DFT results

When Sn on Ga's site near the interface of amorphous SiO2 on amorphous InGaZnO4 (model 2) (layer: amorphous InGaZnO4, distance from interface 1: 6.3 Å, bonded atoms: 4 O) is calculated with HISS (remark: one site in one model; shallow levels aren't counted), the stable charge state across the a-InGaZnO4 band gap is 1 e. We ran r²SCAN on interstitial carbon near the interface between amorphous Al2O3 and the underlying amorphous InGaZnO4 (0.8 Å into the amorphous InGaZnO4 from interface 1, bonded to 1 Ga + 1 O at charge +2) (remark: one site in one model; shallow levels aren't counted) and found that its stable charge state across the a-InGaZnO4 band gap is 2 e.